Formula & Space group & Method & Result \\
\hline
La2Pd4ZnGe3 & P-4m2 & r2SCAN & volume 19 Å³/atom \\
orthorhombic MgSi & Cmcm, no. 63 & r2SCAN & mean Bader charge (Mg) 1.58 e; mean Bader charge (Si) -1.58 e \\
Co2(PO4)Cl & C2/c & r²SCAN+U & Curie Weiss temperature -56 K \\
cubic ScFe4Ru & F-43m, no. 216 & r2SCAN & mean Bader basin volume (Sc) 10.0 Å³; mean Bader basin volume (Fe) 13.0 Å³; mean Bader basin volume (Ru) 19.9 Å³ \\
Sr6P3N & R-3 & r²SCAN+rVV10 & field gradient Vzz (P) -1.65 ×10²¹ V/m²; field gradient's asymmetry (P) 0.89 \\
monoclinic BiSc4Te2Se & P2/m, no. 10 & r2SCAN & interband ε2 (3 eV) 8.5; interband ε2 (5 eV) 7.6 \\
NaCaGeO3(OH) & P21 & r2SCAN & electrons per atom (filled shells, H 1s) 0.4; band centre from the valence band top (filled shells, H 1s) -5.83 eV \\
tetragonal ordered Zr3In0.5Al0.5 & P4/mmm, no. 123 & r2SCAN & electrons per atom (filled shells, Zr 4d) 3.1; band centre from the Fermi level (filled shells, Zr 4d) -1.47 eV; electrons per atom (filled shells, In 5s) 1.1; band centre from the Fermi level (filled shells, In 5s) -6.32 eV; electrons per atom (filled shells, In 5p) 2.5; band centre from the Fermi level (filled shells, In 5p) -2.34 eV \\
orthorhombic BaSb2Se4 & Cmcm, no. 63 & r²SCAN+rVV10 & electron density of states mass 0.31 m_e; effective density of conduction states at 300 K 4.4e+18 per cm³; distance to the next conduction band 0.09 eV; hole mass 0.53 m_e; hole density of states mass 0.97 m_e; effective density of valence states at 300 K 2.4e+19 per cm³ \\
orthorhombic MnAl2AsO8 & Cmmm, no. 65 & r²SCAN+U & permittivity at 633 nm (ε1) 4.3; permittivity at 633 nm (ε2) 0.59 \\
monoclinic Li2Pt(OH)6 & P21/c, no. 14 & HSE06 & computed least direct gap 4.59 eV; computed band gap with spin-orbit coupling 4.54 eV; computed least direct gap with spin-orbit coupling 4.54 eV \\
hexagonal HfCo5 & P6/mmm, no. 191 & r2SCAN & formation energy -0.1 eV/atom \\
monoclinic C3H5NO3 & P21/c, no. 14 & r²SCAN+rVV10 shifted to the HSE06 gap & refractive index at 589 nm (nearly perpendicular to the ab plane) 1.52; refractive index at 589 nm (along b) 1.65; refractive index at 589 nm (at 6° from a) 1.71 \\
tetragonal MnPd4PtP & P4/mmm, no. 123 & r2SCAN & magnetic moment 0.7 μB/atom \\
trigonal YMgAl4 & P-3m1, no. 164 & r2SCAN & absorption of a small sphere in water (400 to 700 nm) 8.8 μm²/μm³; absorption of a small sphere in water (700 to 1350 nm) 3.1 μm²/μm³ \\
monoclinic TiTaC & C2/m, no. 12 & r2SCAN & states at the Fermi level per eV per atom of its element (Ti 3d) 0.68; states at the Fermi level per eV per atom of its element (Ta 5d) 0.57; states at the Fermi level per eV per atom of its element (C 2p) 0.083 \\
trigonal YCu8Zn3 & P3m1, no. 156 & r2SCAN & colour CIELAB (L*) 85; colour CIELAB (a*) 2; colour CIELAB (b*) 6; colour CIELAB (C*) 6 \\
triclinic C17H10F4N2 & P-1, no. 2 & r²SCAN+rVV10 & mean Bader basin volume (C) 9.4 Å³; mean Bader basin volume (H) 6.4 Å³; mean Bader basin volume (N) 13.3 Å³; mean Bader basin volume (F) 14.7 Å³ \\
triclinic LiRh(IO3)4 & P-1, no. 2 & r²SCAN+rVV10 & electrons per atom (filled shells, Rh 4d) 7.2; band centre from the valence band top (filled shells, Rh 4d) -2.05 eV; electrons per atom (filled shells, I 5p) 2.2; band centre from the valence band top (filled shells, I 5p) -6.10 eV; electrons per atom (filled shells, O 2p) 4.8; band centre from the valence band top (filled shells, O 2p) -3.56 eV \\
rhombohedral Ba5Sr2In5 & R-3m, no. 166 & r2SCAN & states at the Fermi level 0.68 per eV per atom \\
cubic Sr12MgZn6 & Im-3, no. 204 & r2SCAN & volume 39 Å³/atom \\
tetragonal ScTiAg & P4/nmm, no. 129 & r2SCAN & volume 19 Å³/atom \\
triclinic Pd4Cu5Al & P-1, no. 2 & r2SCAN & elastic constant (C44) 71.4 GPa; elastic constant (C55) 64.2 GPa; elastic constant (C66) 49.2 GPa; elastic constant (C14) 22.9 GPa; elastic constant (C15) 17.4 GPa; elastic constant (C16) -22.4 GPa \\
rhombohedral Sc2Ni3Rh & R-3m, no. 166 & r2SCAN & elastic constant (C11) 250 GPa; elastic constant (C12) 130 GPa; elastic constant (C13) 114 GPa; elastic constant (C33) 263 GPa; elastic constant (C44) 61.4 GPa; elastic constant (C14) 16.1 GPa \\